First-principles data

rVV10 predicts that MoNb2Se6 in No. 12 (remark: doubtful: the k-mesh, or the interpolation on it, may be too coarse) has a density of states within about 0.2 eV of the Fermi level of 0.344 states/eV per atom.